Computed values

* Ti2RhPt9 (P4/mmm): r2SCAN meta-GGA elastic constant C11 353 GPa, elastic constant C12 209 GPa, elastic constant C13 201 GPa, elastic constant C33 356 GPa, elastic constant C44 120 GPa, elastic constant C66 136 GPa
* YCu2Ge2 (P4/nmm): r2SCAN meta-GGA formation enthalpy -0.50 eV per atom